DFT results

1. bare Cu(111), inhibitor layer of 1-octanethiol (bound by OctSH → C8H17S* + ½ H2), 1.48 nm² cell: optB88-vdW//r2SCAN+rVV10 (remark: r2SCAN+rVV10 missed its lab check on layers' densities and losses) saturation coverage (until sites run out or further molecules gain over 1.4 eV less than the first) 6.1 molecules per nm²
2. amorphous HfO₂ with 6.7 OH per 100 Å² of surface, inhibitor layer of HCOOH (bound by HCOOH + OH* → CHO2* + H2O), 1.19 nm² cell: rev-vdW-DF2//r2SCAN+rVV10 (remark: r2SCAN+rVV10 missed its lab check on layers' densities and losses; one patch of a glass that a learned potential made) saturation coverage (until sites run out or further molecules gain over 1.0 eV less than the first) 6.7 molecules per nm²
3. amorphous SiO₂ with 4.1 OH per 100 Å² of surface, inhibitor layer of pyrrole (bound by pyrrole + OH* → C4H4N* + H2O), 1.45 nm² cell: HSE06-D3(BJ)//r2SCAN+rVV10 (remark: r2SCAN+rVV10 missed its lab check on layers' densities and losses; one patch of a glass that a learned potential made; the full layer is unfavourable at 200 °C and 100 Pa; the slab has a lower form; this layer may not form) saturation coverage (until sites run out or further molecules gain over 0.6 eV less than the first) 2.8 molecules per nm²
4. Mo(110) (clean surface), inhibitor layer of butylamine (bound by BuNH2 → C4H10N* + ½ H2), 1.54 nm² cell: RPBE//r2SCAN+rVV10 (remark: r2SCAN+rVV10 missed its lab check on layers' densities and losses) saturation coverage (until sites run out or further molecules gain over 1.2 eV less than the first) 4.6 molecules per nm²
5. native copper oxide modeled as Cu₂O(100) with 5.6 bridging OH nm⁻², inhibitor layer of butylphosphonic acid (bound by BuPO3H2 + OH* → PC4H10O3* + H2O), 1.43 nm² cell: rev-vdW-DF2//r2SCAN+rVV10 (remark: r2SCAN+rVV10 missed its lab check on layers' densities and losses) saturation coverage (until sites run out or further molecules gain over 1.0 eV less than the first) 5.6 molecules per nm²
6. amorphous MoO₃ surface bearing 4.1 OH groups per square nanometer, a model of the native oxide on Mo metal, inhibitor layer of trimethoxy(propyl)silane (bound by Si(nPr)(OMe)3 → SiC5H13O2* + CH3O*), 1.46 nm² cell: optB88-vdW//r2SCAN+rVV10 (remark: r2SCAN+rVV10 missed its lab check on layers' densities and losses; not fully relaxed; one patch of a glass that a learned potential made; the reference surface relaxed to a lower form) saturation coverage (until sites run out or further molecules gain over 0.5 eV less than the first) 1.4 molecules per nm²
7. a-Si₃N₄ surface bearing 4.3 NH₂ groups and 4.3 NH groups per nm², inhibitor layer of isopropanol (bound by iPrOH → C3H7O* + H*, opening a bond of the surface), 1.16 nm² cell: HSE06-D3(BJ)//r2SCAN+rVV10 (remark: r2SCAN+rVV10 missed its lab check on layers' densities and losses; one more molecule would fit; one patch of a glass that a learned potential made; sensitive to the site; the slab has a lower form; this layer may not form) saturation coverage (until sites run out or further molecules gain over 0.8 eV less than the first) 1.7 molecules per nm²
8. bare TiSi₂(001) in the C54 phase, inhibitor layer of acetic acid (bound by AcOH → C2H3O2* + H*), 1.57 nm² cell: rev-vdW-DF2//r2SCAN+rVV10 (remark: r2SCAN+rVV10 missed its lab check on layers' densities and losses; the slab has a lower form) saturation coverage (until sites run out or further molecules gain over 1.5 eV less than the first) 3.8 molecules per nm²
9. hydroxylated (1̄11) surface of monoclinic ZrO₂, with 4.5 bridging OH groups per nm², inhibitor layer of pyridine (bound by pyridine → pyridine*), 1.33 nm² cell: HSE06-D3(BJ)//r2SCAN+rVV10 (remark: r2SCAN+rVV10 missed its lab check on layers' densities and losses; this layer may not form) saturation coverage (until sites run out or further molecules gain over 0.5 eV less than the first) 3.8 molecules per nm²
10. amorphous Al₂O₃ with 7.2 OH per 100 Å² of surface, inhibitor layer of methoxytrimethylsilane (bound by SiMe3(OMe) + H* → SiC3H9* + CH4O), 1.11 nm² cell: r2SCAN+rVV10 (remark: this method missed its lab check on layers' densities and losses; one patch of a glass that a learned potential made; sensitive to the site; the slab has a lower form; this layer may not form) saturation coverage (until sites run out or further molecules gain over 0.5 eV less than the first) 2.7 molecules per nm²
11. W(110) (clean surface), inhibitor layer of p-toluidine (bound by toluidine → C7H8N* + ½ H2), 1.48 nm² cell: optB88-vdW//r2SCAN+rVV10 (remark: r2SCAN+rVV10 missed its lab check on layers' densities and losses) saturation coverage (until sites run out or further molecules gain over 2.0 eV less than the first) 2.0 molecules per nm²
12. Ru(0001) (clean surface), inhibitor layer of pyridine (bound by pyridine → pyridine*), 1.57 nm² cell: r2SCAN+rVV10 (remark: this method missed its lab check on layers' densities and losses) saturation coverage (until sites run out or further molecules gain over 1.1 eV less than the first) 2.5 molecules per nm²
13. TiN(100) (clean surface), inhibitor layer of HCOOH (bound by HCOOH → CHO2* + ½ H2), 1.78 nm² cell: optB88-vdW//r2SCAN+rVV10 (remark: r2SCAN+rVV10 missed its lab check on layers' densities and losses; its electronic state is in doubt) saturation coverage (until sites run out or further molecules gain over 1.5 eV less than the first) 5.6 molecules per nm²
14. amorphous Ta₂O₅ with 4.7 OH per 100 Å² of surface, inhibitor layer of butanethiol (bound by BuSH + OH* → C4H9S* + H2O), 1.27 nm² cell: ωB97M-V//r2SCAN+rVV10 (remark: r2SCAN+rVV10 missed its lab check on layers' densities and losses; one patch of a glass that a learned potential made; the full layer is unfavourable at 200 °C and 100 Pa; the slab has a lower form) saturation coverage (until sites run out or further molecules gain over 0.6 eV less than the first) 3.9 molecules per nm²
15. Co(0001) (clean surface), inhibitor layer of (dimethylamino)trimethylsilane (bound by SiMe3(NMe2) → SiC5H14N* + ½ H2), 1.47 nm² cell: optB88-vdW//r2SCAN+rVV10 (remark: r2SCAN+rVV10 missed its lab check on layers' densities and losses) saturation coverage (until sites run out or further molecules gain over 0.5 eV less than the first) 2.0 molecules per nm²
16. a-WO₃ surface (4.1 OH nm⁻²) representing the native oxide of tungsten, inhibitor layer of butanethiol (bound by BuSH + OH* → C4H9S* + H2O), 1.46 nm² cell: HSE06-D3(BJ)//r2SCAN+rVV10 (remark: r2SCAN+rVV10 missed its lab check on layers' densities and losses; one patch of a glass that a learned potential made; the full layer is unfavourable at 200 °C and 100 Pa; this layer may not form) saturation coverage (until sites run out or further molecules gain over 0.5 eV less than the first) 2.7 molecules per nm²